[HSE06] IrGaO₄ [#109]: elastic stiffness coefficient c33 = 471.1 GPa, elastic stiffness coefficient c44 = 114.0 GPa, VRH Poisson's ratio = 0.312, speed of sound (longitudinal, polycrystalline) = 6.737 km/s, transverse wave speed cT in a polycrystalline solid = 3.522 km/s, elastic Debye temperature θD = 541.2 K
[GGA-PBEsol] LaCuSb [I41md]: elastic stiffness coefficient c33 = 166.1 GPa, elastic stiffness coefficient c44 = 49.72 GPa, unscreened plasma energy averaged over polarisation directions = 2.761 eV, Drude ħω_p (ab-plane component) = 2.929 eV, ωp ∥ c = 2.389 eV, product of resistivity and electron mean free path, averaged over directions = 20.95 10⁻¹⁶ Ω m²